Computed values

Formula & Space group & System & Functional & Result \\
\hline
AgCaI2Br & C2 & - & r²SCAN+D3(BJ) & ΔE_f -1.47 eV atom⁻¹ \\
ScPtAs & F-43m & on the lattice of ScPtSb & sX-LDA & calculated bandgap energy 0.00 eV \\